In2SnSb3 (space group Cc, monoclinic) | r2SCAN+rVV10 | mean Bader charge (In): 0.50 e | mean Bader charge (Sn): 0.38 e | mean Bader charge (Sb): -0.46 e
TlFeBr3 (space group Pnma) | r2SCAN+U+rVV10 | mean Bader charge (Tl): 0.70 e | mean Bader charge (Fe): 1.24 e | mean Bader charge (Br): -0.65 e
CdMnS2 (space group P3m1, trigonal) | r²SCAN | mean Bader charge (Cd): 0.93 e | mean Bader charge (Mn): 1.24 e | mean Bader charge (S): -1.09 e
Y3InS6 (space group Cmc21) | r²SCAN | mean Bader charge (Y): 2.05 e | mean Bader charge (In): 1.33 e | mean Bader charge (S): -1.25 e
Tl2HgI8 (space group C2/m, monoclinic) | r2SCAN+rVV10 | mean Bader charge (Tl): 0.77 e | mean Bader charge (Hg): 0.53 e | mean Bader charge (I): -0.26 e
PdAg3 (space group Pm-3m, cubic) | r²SCAN | mean Bader charge (Pd): -0.22 e | mean Bader charge (Ag): 0.07 e
La2AgGa3 (space group P3m1) | r²SCAN | mean Bader charge (La): 1.44 e | mean Bader charge (Ag): -0.87 e | mean Bader charge (Ga): -0.67 e
CaPd6Bi6 (space group Immm, orthorhombic) | r²SCAN | mean Bader charge (Ca): 1.37 e | mean Bader charge (Pd): -0.38 e | mean Bader charge (Bi): 0.15 e
bodieite (Bi2(SO4)(TeO3)2) | r²SCAN | mean Bader charge (Bi): 2.10 e | mean Bader charge (Te): 2.40 e | mean Bader charge (S): 4.05 e | mean Bader charge (O): -1.31 e
Ca3Ni4Cu2 (space group C2/m, monoclinic) | r²SCAN | mean Bader charge (Ca): 1.31 e | mean Bader charge (Ni): -0.72 e | mean Bader charge (Cu): -0.54 e
K2AgCl4 (space group P4/mmm, tetragonal) | r2SCAN+rVV10 | mean Bader charge (K): 0.86 e | mean Bader charge (Ag): 0.75 e | mean Bader charge (Cl): -0.62 e
KMnInF6 (space group P-31c, trigonal) | r2SCAN+U | mean Bader charge (K): 0.92 e | mean Bader charge (Mn): 1.65 e | mean Bader charge (In): 2.18 e | mean Bader charge (F): -0.79 e
Na3TlF7 (space group Cm, monoclinic) | r²SCAN | mean Bader charge (Na): 0.91 e | mean Bader charge (Tl): 1.94 e | mean Bader charge (F): -0.67 e
Ca2SnBiN (space group P4/mmm, tetragonal) | r²SCAN | mean Bader charge (Ca): 1.42 e | mean Bader charge (Sn): 0.26 e | mean Bader charge (Bi): -1.35 e | mean Bader charge (N): -1.74 e
Sn3AsSe6 (space group P21/m, monoclinic) | r2SCAN+rVV10 | mean Bader charge (Sn): 1.12 e | mean Bader charge (As): 0.64 e | mean Bader charge (Se): -0.66 e
CaCu5-type SrPt5 | r²SCAN | mean Bader charge (Sr): 1.48 e | mean Bader charge (Pt): -0.30 e
Sr2Cu2Zn3 (space group C2/m, monoclinic) | r²SCAN | mean Bader charge (Sr): 1.26 e | mean Bader charge (Cu): -0.65 e | mean Bader charge (Zn): -0.40 e
Zr4CON2 (space group P2/m) | r²SCAN | mean Bader charge (Zr): 1.93 e | mean Bader charge (C): -2.23 e | mean Bader charge (O): -1.52 e | mean Bader charge (N): -1.98 e
Nb2RuAu (space group P4/mmm) | r²SCAN | mean Bader charge (Nb): 1.00 e | mean Bader charge (Ru): -1.07 e | mean Bader charge (Au): -0.94 e
YCr6Si6 (space group Amm2) | r²SCAN | mean Bader charge (Y): 1.61 e | mean Bader charge (Cr): 0.41 e | mean Bader charge (Si): -0.68 e
Sc4NiRh2Au (space group R-3m) | r²SCAN | mean Bader charge (Sc): 1.57 e | mean Bader charge (Ni): -1.24 e | mean Bader charge (Rh): -1.72 e | mean Bader charge (Au): -1.62 e
C17H12ClN3O5 (space group P-1, triclinic) | r2SCAN+rVV10 | mean Bader charge (C): 0.29 e | mean Bader charge (H): 0.16 e | mean Bader charge (O): -0.89 e | mean Bader charge (N): -0.75 e | mean Bader charge (Cl): -0.25 e
YbHfO3 (space group Pnma, orthorhombic) | r²SCAN | mean Bader charge (Yb): 1.67 e | mean Bader charge (Hf): 2.62 e | mean Bader charge (O): -1.43 e
CrNi6Ga (space group P4/mmm, tetragonal) | r²SCAN | mean Bader charge (Cr): 0.87 e | mean Bader charge (Ni): -0.22 e | mean Bader charge (Ga): 0.43 e
BiScSe (space group P4/nmm, tetragonal) | r2SCAN+rVV10 | mean Bader charge (Bi): -0.15 e | mean Bader charge (Sc): 1.61 e | mean Bader charge (Se): -1.46 e
ordered Rb0.8K0.2At (space group Immm, orthorhombic) | r2SCAN+rVV10 | mean Bader charge (Rb): 0.81 e | mean Bader charge (K): 0.82 e | mean Bader charge (At): -0.81 e
Sc2GeBr2 (space group R-3m, rhombohedral) | r2SCAN+rVV10 | mean Bader charge (Sc): 1.67 e | mean Bader charge (Ge): -1.88 e | mean Bader charge (Br): -0.73 e
Ti8C5O3 (space group R-3m) | r²SCAN | mean Bader charge (Ti): 1.77 e | mean Bader charge (C): -1.97 e | mean Bader charge (O): -1.45 e
FrAgCu2Se2 (space group C2/m, monoclinic) | r2SCAN+rVV10 | mean Bader charge (Fr): 0.82 e | mean Bader charge (Ag): 0.15 e | mean Bader charge (Cu): 0.25 e | mean Bader charge (Se): -0.73 e
Mg2AgAu (space group Fm-3m) | r²SCAN | mean Bader charge (Mg): 1.59 e | mean Bader charge (Ag): -1.09 e | mean Bader charge (Au): -2.09 e
BaPd6In4 (space group P-6m2, hexagonal) | r²SCAN | mean Bader charge (Ba): 1.26 e | mean Bader charge (Pd): -0.51 e | mean Bader charge (In): 0.45 e
Cs2NaYSb2 (space group Ibam, orthorhombic) | r2SCAN+rVV10 | mean Bader charge (Cs): 0.70 e | mean Bader charge (Na): 0.79 e | mean Bader charge (Y): 1.65 e | mean Bader charge (Sb): -1.92 e